Computed values

When Al on Si's site next to Se on Si's site in diamond cubic Si in Fd-3m (charge 0, spin 1/2, about C3v symmetry) is calculated with HSE (remark: probably depends on the cell's size), the total net spin on aluminum atoms is 0.02 electrons, the total net spin on selenium atoms is 0.04 electrons and the total net spin on silicon atoms is 0.94 electrons.
When an O atom (neighbours In at 2.04 Å (which has 5 O), In at 2.05 Å (6 O), In at 2.16 Å (5 O)) in a-InGaO (In:Ga = 1:1) (sample 6, generated by quenching, no defect introduced, smeared by 1 eV, energy axis anchored to the peak position measured for ZnO) is calculated with r2SCAN with half a core hole (remark: not checked against measurements; a learned potential made the glass), the absolute height of the 1st of 4 peaks in the oxygen K-edge absorption spectrum is 1.18 Mb, the O K-edge absorption cross section at the 2nd of 4 peaks is 0.90 Mb, the O K-edge absorption cross section at the 3rd of 4 peaks is 0.69 Mb and the O K-edge XAS peak cross-section (peak 4 of 4) is 0.57 Mb.
We ran r²SCAN on a missing Si atom near the Al2O3/4H-SiC(0001) interface (1.4 Å deep in 4H-SiC from interface 2, Al2O3 on the (000-1) C face, 4-fold C-coordinated site) (remark: one site in one model; the defect moves or rebonds away from this site; includes a wider rearrangement of the stack; not converged with the cell's size; the same calculation in HSE06 missed its lab check) and found that its Hubbard U of the defect level, U_eff, with q = +1 as the middle charge state is -0.31 eV.
We ran HSE06//r2SCAN+rVV10 on the removal of one surface atom as LaF3(g) on initially clean hexagonal La2O3(0001) slab in which 3.3 O nm⁻² have each been replaced by 2 F (1.20 nm² surface cell) (remark: not checked against measurements; a rebuilt layer, which a real surface needn't reach; an upper bound) and found that its lowest removal energy found among the sites, with any ligands supplied by the surface is 6.68 eV.
When NH adsorbed on Ru/Si-terminated CsCl-type RuSi(110) precovered with 14.4 Si per nm² (0.97 nm² cell) is calculated with optB88-vdW//rev-vdW-DF2 (remark: the same calculation in rev-vdW-DF2 missed its lab check on clean surfaces), the ΔE_form (ref. NH3(g) and H2(g)) is -0.75 eV and the change in adsorption energy relative to the clean surface (positive = weaker binding) is -0.62 eV.
We ran rev-vdW-DF2 on Ni(CO)4 adsorbed on the N(CH3)2-precovered Si-terminated NiSi2(111) surface (2.6 N(CH3)2/nm²) (surface cell area 1.15 nm²) (remark: an adsorbed state may be short-lived) and found that its intra-adsorbate Ni–C bond length is 1.81 Å and its intra-adsorbate C–O bond length is 1.15 Å.
We ran r²SCAN on C bound to the Ti vacancy in TiSi2 in Cmcm (C coordination: 3 Si + 2 Ti) and found that its energy quantum of the softest of the three localised carbon vibrations with the host held fixed is 73 meV, its C vibrational energy ħω (middle of three modes, frozen host lattice) is 89 meV and its highest C vibrational frequency ħω in the rigid-lattice approximation is 94 meV.
When [GeCl3]- (solvent: water) (trigonal pyramidal, spin multiplicity 1) is calculated with B3LYP-D4/C-PCM with no outer waters, the germanium–chlorine bond length is 2.361 Å.
When gaseous CoF(iPr-amd)⁻ (triplet, anion of: (N,N'-diisopropylacetamidinato)fluorocobalt) is calculated with ωB97X-D3(BJ), the ZPE is 6.672 eV.
We ran PBEsol on HSE06 geometries on an O vacancy with added F (charge -1; 0.6 Å into the amorphous SiO2 from the Si0.75Ge0.25/SiO2 interface at the channel's upper face; nearest its centre are F at 1.0 Å, Si at 1.0 Å and Si at 2.0 Å) in a stack of HfO2/SiO2 on Si0.75Ge0.25(001) pseudomorphically strained to Si (remark: atoms' shifts narrowly missed their lab check; one small model of the interface; the alloy is an ordered stand-in) and found that its initial-state Ge 2p binding energy shift due to the defect, for a single atom 4.0 Å from the defect centre is -0.33 eV, its initial-state Si 2p binding energy shift due to the defect, for a single atom 4.1 Å from the defect centre is -0.25 eV, its initial-state O 1s binding energy shift due to the defect, for a single atom 4.5 Å from the defect centre is -0.08 eV, its initial-state Ge 2p binding energy shift due to the defect, for a single atom 4.5 Å from the defect centre is -0.36 eV and its initial-state O 1s binding energy shift due to the defect, for a single atom 4.6 Å from the defect centre is -0.28 eV.
When the Ga-vacancy pair (GaAl–VN) in AlN (charge 0, spin 1/2, about C1 symmetry, nucleus: Al with 3 N at 1.88 to 1.91 Å, 3.09 Å from the atom with the most spin) is calculated with PBEsol on HSE06 geometries, the ²⁷Al CQ is 9.08 MHz and the net unpaired spin inside the atomic Voronoi polyhedron is 0.119 electrons.
When a V_O–H pair near the orthorhombic HfO2(100)/amorphous SiO2 heterointerface (within orthorhombic-phase HfO2 at a distance of 0.3 Å from interface 1) is calculated with HSE (remark: one site in one model; includes a wider rearrangement of the stack; not checked against measurements), the binding energy with respect to atomic H (positive = exothermic binding), q = +1 → +1 is 3.68 eV, the binding energy with respect to atomic H (positive = exothermic binding), q = -1 → -1 is 3.16 eV and the binding energy (positive if bound) relative to a free H atom (Fermi level at the CBM of orthorhombic HfO2) is 2.26 eV.
When an In atom (bonded to 5 O; 2.59 Å from the defect) at interstitial H (charge +1; as a hydroxyl; nearest metals In at 2.4 Å, In at 2.6 Å, Ga at 2.8 Å, In at 2.8 Å and In at 3.0 Å) in amorphous In-Ga oxide (In:Ga = 3:1) is calculated with LAK on r2SCAN geometries (remark: such values missed their lab check, which had only other elements; a learned potential made the glass; includes a lasting rearrangement of the glass), the C_Q (e²qQ/h) of ¹¹⁵In is -176 MHz.
We ran G0W0@ωB97X-D3(BJ)//ωB97X-D3(BJ) on gaseous GeBrI (name: bromoiodogermylene) (remark: not checked against measurements) and found that its binding energy of occupied level 8 counted down from the HOMO, degenerate levels counted once is 21.3 eV and its binding energy of occupied level 9 counted down from the HOMO, degenerate levels counted once is 24.2 eV.
When an O atom (bonded to 3 Ga; 3.64 Å from the defect) at an O vacancy (charge +2; the missing O was bonded to 2 Ga and 2 Zn; nearest metals Ga at 2.1 Å, Ga at 2.3 Å, Zn at 2.4 Å, Zn at 2.7 Å and Ga at 3.6 Å) in a-GaZnO (Ga:Zn = 2:1) is calculated with LAK on r2SCAN geometries (remark: such values missed their lab check; a learned potential made the glass), the ¹⁷O quadrupole coupling constant (C_Q) is 6.28 MHz.
When an intermediate of the gas-phase ligand exchange TaH3Cp2 + AlCl3 → TaH3CpCl + AlCpCl2 (singlet, with both the reactant and the product bonds) is calculated with ωB97X-D3(BJ), the r(Al–C) for the bond made in the reaction is 2.42 Å and the Al-C Mayer bond order (bond formed by the reaction) is 0.67.
When a vacancy of O in ZrSiO4 in I41/amd (net spin 0 μB at charge +2 and 1 μB at charge +1) is calculated with HSE (remark: one charge is never the lowest (negative U); one vibration describes it poorly; such barriers missed their lab check, and real ones can be far lower), the ΔEb for hole capture, q = +1 (classical, from potential energy curves along the configuration coordinate) is 0.33 eV and the Marcus-theory energy barrier to hole capture, initial charge +1 is 0.27 eV.
When Lu in place of Hf at the 180° domain wall on (010) in polar orthorhombic (Pca21) Hf0.5Zr0.5O2 (with the tetragonal pattern reversed and the polar layers in register, which is locally Pbca, cations ordered in planes that alternate along c, charge -1, defect at (0, 0, 0) of the non-polar parent's cell, one defect per 53 Å² of wall) is calculated with r2SCAN+rVV10 (remark: not checked against measurements; uncorrected for its images' field, which can attract the wall), the domain-wall binding energy of the defect (positive = bound) is 0.035 eV and the abs(ΔE) between the two domains is 0.000 eV.
When NH3-promoted Si–C hydrolysis in water of Si(OH)F2-CH3 (a cluster model of low-k organosilicate glass) (3 additional explicit H₂O, etchant at 1 mol L⁻¹, associative reaction path) is calculated with r2SCAN-D4/SMD//B3LYP-D4 (remark: this method missed its lab check), the Gibbs free energy of the reactant complex relative to the separated reactants at 25 °C is 0.9 kJ mol⁻¹, the Gibbs free energy of the first transition state (Si-O bond formation and H transfer) relative to the separated reactants at 25 °C is 39.1 kJ mol⁻¹, the Gibbs energy of the addition intermediate at 25 °C measured from the isolated reactants is 2.9 kJ mol⁻¹, the ΔG‡(TS2) with respect to the separated reactants for Si–C scission with H transfer at 25 °C is 128.3 kJ mol⁻¹ and the Gibbs free energy change from the separated reactants to the product complex at 25 °C is -91.1 kJ mol⁻¹.
We ran r2SCAN+rVV10 on the band of the Al-O stretch of OH bonded to two Al and Hf (one mode per cell) at the reacting site before the step O-H* + O-Hf(OH)3* → (O)2Hf(OH)2* + H2O (earlier: HfCl4 binds at O-H and loses Cl as HCl, then H2O replaces the grafted group's Cl with OH, releasing HCl (three times)) on OH-terminated α-Al2O3(0001) with 15.3 bridging OH nm⁻² (cell area 1.4 nm²) (remark: such values missed their lab check in r2SCAN+rVV10; less sure, as it couples to atoms that were held) and found that its harmonic vibrational wavenumber ν̃ is 658 cm⁻¹.
When an O atom (bonded to 3 In; 3.95 Å from the defect) at an O vacancy with one H 4.0 Å away (charge -1; as H on metal; the missing O was bonded to 4 In; the metals nearest to the vacant site are In at 1.7 Å, In at 1.9 Å, In at 2.0 Å, Zn at 3.7 Å and Ga at 3.8 Å) in amorphous mixed oxide of indium, gallium and zinc in the atomic proportions 4:1:1 is calculated with r²SCAN (remark: not checked against measurements; a learned potential made the glass; metals trap two of the electrons, and in HSE06 such forms are almost never as stable as charge +1; without the cell's charged background, about 0.2 eV higher per unit of positive charge; with the core hole its sign may differ), the O 1s binding energy shift in the initial-state approximation, relative to the O mean in the pristine film is -0.37 eV and the initial-state O 1s core-level shift (CLS) from the same atom's binding energy in the pristine structure is -0.08 eV.
We ran TASK on the C-for-Si substitution in the near-interface region of the SiO2/4H-SiC(1-100) stack (3-C, 1-O bonded site in 4H-SiC, 0.3 Å from interface 2) (remark: one site in one model; the same calculation in HSE06 missed its lab check) and found that its Hubbard U of the defect level, U_eff, with q = 0 as the middle charge state is 2.95 eV and its Hubbard U of the defect level, U_eff, with q = -1 as the middle charge state is 0.29 eV.
We ran r2SCAN on HSE06 geometries on the Mn-Si pair (MnGa–SiGa) in GaN (charge 0, spin 5/2, about Cs symmetry, nucleus: Ga with 4 N at 1.90 to 1.96 Å, 3.19 Å from the atom with the most spin, mean of 2 alike) and found that its ⁶⁹Ga nuclear quadrupole coupling eQV_zz/h is -10.7 MHz and its net unpaired spin inside the atomic Voronoi polyhedron is 0.011 electrons.
We ran PBEsol on rescaled r2SCAN geometries on a free-standing 1.75 nm thick (100) film of CoSi in P213 (32 atomic layers, both faces Co/Si-terminated and cut 0.87 Å above the next Co/Si layer, with 5.2 N atoms/nm² adsorbed in an ordered layer on the top face, 300 K, current along the less conductive in-plane <100> axis) (remark: not checked against measurements; functionals differ widely on its moments) and found that its width-normalised ballistic conductance for a chemical potential shift of -0.2 eV is 5.06 G₀/nm, its width-normalised ballistic conductance for a chemical potential shift of -0.1 eV is 4.13 G₀/nm, its width-normalised ballistic conductance for a chemical potential shift of +0.1 eV is 3.78 G₀/nm and its width-normalised ballistic conductance for a chemical potential shift of +0.2 eV is 3.31 G₀/nm.
We ran HSE on an N vacancy near the Si3N4-on-Si(001) interface after H addition to the defect (2.1 angstroms inside the Si3N4 (amorphous) from interface 1) (remark: one site in one model; a lower state of another sort isn't counted; includes a wider rearrangement of the stack; the defect moves or rebonds away from this site; not checked against measurements) and found that its passivation reaction energy referenced to molecular H2 (EF at Si mid-gap, negative = exothermic) is -2.78 eV.
When CCHCHC(O)CCHCHC on Pt(111) is calculated with rev-vdW-DF2, the net atoms-in-molecules (AIM) charge of the adsorbate is -0.52 e, the ΔWF on adsorption, 1.29 nm² per adsorbate is -0.42 eV and the harmonic ν_max of the adsorbate is 3060 cm⁻¹.
When an Ta atom occupying an Ru site in amorphous Ru46W28N26 (site-averaged) is calculated with RPBE on r2SCAN geometries (remark: not checked against measurements; a learned potential made the glass; only 2 sites gave a value), the substitutional formation energy referenced to bulk Ta and bulk Ru is -1.35 eV.
We ran LDA on r2SCAN+rVV10 geometries on a free-standing (112) film of 8 cation layers cut from tetragonal (P42/nmc) HfO2 (indexed on a 3.6 × 3.6 × 5.2 Å cell, with 1 × (3 O replaced by 2 N) on each face per 36 Å² cell) (remark: not checked against measurements; the bare film is only metastable; it may have no barrier to the lower form; only metastable) and found that its formation energy from the clean slab per 2 N substituted for 3 O (NH3 consumed, H2O released, negative if exothermic) is 4.249 eV.
We ran r²SCAN on an O atom (neighbours Zn at 1.90 Å (which has 4 O), Zn at 2.08 Å (4 O), In at 2.17 Å (5 O), In at 2.47 Å (5 O); 2.8 Å from the defect) at interstitial H (charge -1; as H on metal; nearest metals In at 1.9 Å, In at 2.0 Å, Zn at 2.9 Å, In at 3.1 Å and In at 3.1 Å) in a-InZnO (In:Zn = 2:1) (remark: not checked against measurements; a learned potential made the glass; usually not the lowest form at this charge; without the cell's charged background, about 0.2 eV higher per unit of positive charge; with the core hole its sign may differ) and found that its O 1s binding energy shift in the initial-state approximation, relative to the O mean in the pristine film is -0.64 eV and its initial-state O 1s core-level shift (CLS) from the same atom's binding energy in the pristine structure is -0.55 eV.
When the S-vacancy pair (SN–VB) in c-BN (ground-state structure at each charge state q) is calculated with HSE (remark: not checked against measurements), the formation energy relative to the unstrained crystal at -1.5% hydrostatic volume strain, charge -1, Fermi energy at the valence band edge is 233 meV, the formation energy relative to the unstrained crystal at +1.5% hydrostatic volume strain, charge -1, Fermi energy at the valence band edge is -238 meV, the formation energy relative to the unstrained crystal at -2% biaxial strain in the (001) plane, most stable orientation, defect charge -1, Fermi energy at the valence band edge is 336 meV, the formation energy relative to the unstrained crystal at +2% biaxial strain in the (001) plane, most stable orientation, defect charge -1, Fermi energy at the valence band edge is -721 meV, the ΔE_form (-1% strain, uniaxial stress ∥ [110], q = -1, EF at VBM, most stable orientation) is -39 meV and the ΔE_form (+1% strain, uniaxial stress ∥ [110], q = -1, EF at VBM, most stable orientation) is -273 meV.
We ran TASK on r2SCAN+rVV10 geometries on 2H-MoS2 (P63/mmc) with Ta on 2% of the Mo sites (3.7×10²⁰ cm⁻³) (bulk layered crystal, periodic array of neutral dopants, at the undoped r2SCAN+rVV10 lattice, no spin-orbit coupling) (remark: not checked against measurements) and found that its energy of the conduction valley at K relative to the valley between Γ and K (undoped host) is -0.072 eV and its change on doping in the energy of the conduction valley at K relative to the valley between Γ and K is 0.009 eV.
We ran BEEF-vdW on rescaled rev-vdW-DF2 geometries on an interstitial H impurity in the subsurface of Rh(211) (stepped) (11 H adatoms per cell (15.5 nm⁻²), the most weakly bound one moved to its preferred site between 2.15 and 4.3 Å deep while the rest remain adsorbed) (remark: the same calculation in rev-vdW-DF2 missed its lab check on pure metals) and found that its energy with respect to surface-adsorbed H is 0.58 eV.